[PET-OMAD-S (machine-learned potential)] Li2O (Fm-3m), +2% biaxial strain in the (001) plane, other dimensions held: strain energy per atom = 4.264 meV per atom, average of the two in-plane principal stresses (tension taken as positive) = 4.135 GPa
[PET-OMAD-S (machine-learned potential)] alpha-boron suboxide, (0001)-plane biaxial strain: -1%: strain energy per atom = 3.052 meV per atom, average of the two in-plane principal stresses (tension taken as positive) = -6.813 GPa
[DFT (PBE)] sphalerite (zinc sulfide), +2.4% (001) biaxial strain, out-of-plane dimension fixed: strain energy per atom = 9.501 meV per atom, average of the two in-plane principal stresses (tension taken as positive) = 3.355 GPa
[PBE+D3(BJ)] HgF2 (mercuric fluoride) (Fm-3m, cubic), -1.6% strain applied along the [111] axis: strain energy per atom = 0.287 meV per atom, σ_uniaxial (tensile > 0) = -0.530 GPa
[r2SCAN meta-GGA] zinc-blende aluminum arsenide, (001)-plane biaxial strain: -0.75%: strain energy per atom = 1.002 meV per atom, average of the two in-plane principal stresses (tension taken as positive) = -0.926 GPa
[PET-OMAD-S (machine-learned potential)] fcc Ca (Fm-3m), -1.5% biaxial strain in the (001) plane: strain energy per atom = 1.056 meV per atom, average of the two in-plane principal stresses (tension taken as positive) = -0.289 GPa
[DFT (PBE)] BaCO3 (barium carbonate) (R3m, rhombohedral), +4.5% strain along the [0001] axis, no transverse cell relaxation: strain energy per atom = 3.778 meV per atom, σ_uniaxial (tensile > 0) = 1.720 GPa
[revTPSS] zinc-blende boron nitride, -4.5% (001) biaxial strain, out-of-plane dimension fixed: strain energy per atom = 79.95 meV per atom, average of the two in-plane principal stresses (tension taken as positive) = -51.89 GPa
[DFT (PBEsol)] cubic strontium fluoride, (110)-plane biaxial strain: -0.75%: strain energy per atom = 0.953 meV per atom, average of the two in-plane principal stresses (tension taken as positive) = -0.973 GPa
[SCAN] C2 Hf1 Si1 (R3m, rhombohedral), (0001)-plane biaxial strain: +1.2%: strain energy per atom = 3.929 meV per atom, average of the two in-plane principal stresses (tension taken as positive) = 4.006 GPa
[spline MEAM (force field)] Mo (Im-3m), +1.5% shear strain between [001] and [110]: strain energy per atom = 1.071 meV per atom, shear stress = 1.444 GPa
[MACE-MPA-0 (machine-learned potential)] MAX-phase Ti2CGe, -0.75% strain applied along the [0001] axis: strain energy per atom = 0.382 meV per atom, σ_uniaxial (tensile > 0) = -1.211 GPa
[GFN1-xTB (tight binding)] wurtzite silicon carbide, (11-20)-plane biaxial strain: -0.8%: strain energy per atom = 2.118 meV per atom, average of the two in-plane principal stresses (tension taken as positive) = -3.771 GPa
[PBEsol+D3(BJ)] Be1 Cd1 S1 Se1 (P3m1, trigonal), (0001)-plane biaxial strain: -3.6%: strain energy per atom = 20.06 meV per atom, average of the two in-plane principal stresses (tension taken as positive) = -4.633 GPa
[MACE-MPA-0 (machine-learned potential)] β′-CuZn, (111)-plane biaxial strain: -2%: strain energy per atom = 8.584 meV per atom, average of the two in-plane principal stresses (tension taken as positive) = -5.473 GPa
[RPBE] Sn2GeSi (P-4m2), +3% uniaxial strain along [001], other dimensions held: strain energy per atom = 6.273 meV per atom, σ_uniaxial (tensile > 0) = 2.259 GPa
[DFT (PBEsol)] wurtzite gallium nitride (P63mc, hexagonal), -2.25% (0001) biaxial strain, out-of-plane dimension fixed: strain energy per atom = 18.14 meV per atom, average of the two in-plane principal stresses (tension taken as positive) = -11.75 GPa
[MACE-MPA-0 (machine-learned potential)] rock-salt titanium carbide (Fm-3m, cubic), (001)-plane biaxial strain: +2.4%: strain energy per atom = 22.35 meV per atom, average of the two in-plane principal stresses (tension taken as positive) = 13.76 GPa
[PET-OMat-S (machine-learned potential)] Cu (copper) (Fm-3m, cubic), +3% strain applied along the [111] axis: strain energy per atom = 6.076 meV per atom, σ_uniaxial (tensile > 0) = 5.406 GPa
[PET-MAD-S 1.6+D3(BJ) (machine-learned potential)] AlBNP (P3m1), -0.5% uniaxial strain along [1-100]: strain energy per atom = 0.320 meV per atom, σ_uniaxial (tensile > 0) = -1.770 GPa
[DFT (PBE)] rutile SnO2 (P42/mnm), -3% biaxial strain in the (001) plane: strain energy per atom = 20.60 meV per atom, average of the two in-plane principal stresses (tension taken as positive) = -8.715 GPa
[DFT (PBEsol)] B2 LuAu, (001)-plane biaxial strain: +1.5% (remark: doubtful): strain energy per atom = 5.184 meV per atom
[DFT-LDA] cubic boron arsenide (F-43m, cubic), +0.8% strain applied along the [001] axis: strain energy per atom = 0.664 meV per atom, σ_uniaxial (tensile > 0) = 2.044 GPa
[rigid-ion Morse (force field)] TiSiO4 (titanium orthosilicate) (I-4m2, tetragonal), +2.4% strain applied along the [110] axis: strain energy per atom = 4.850 meV per atom, σ_uniaxial (tensile > 0) = 6.325 GPa